First-principles data

Calculations on N on C's site near the interface of nitrided SiO2 on the polar faces of 4H-SiC (3.8 Å deep on the 4H-SiC side of interface 1, nitrided SiO₂/Si-face 4H-SiC(0001)) with HSE (remark: one site in one model; shallow levels aren't counted) yield a charge state of lowest formation energy for EF from Ev to Ec of 4H-SiC of 1 e.

Calculations on Cu at the Zn position complexed with the O vacancy in zincite (zinc oxide) (charge 0, spin 1/2, about Cs symmetry, nucleus: Cu with 3 O at 1.91 to 1.95 Å, part of the defect and with the most spin) with r2SCAN on HSE06 geometries (remark: transition-metal guests' couplings missed their lab check; this charge is never the stable one; the orbital term is left out, and may be large) yield a ⁶³Cu anisotropic hyperfine constant b (A∥ = a + 2b) of -184 MHz.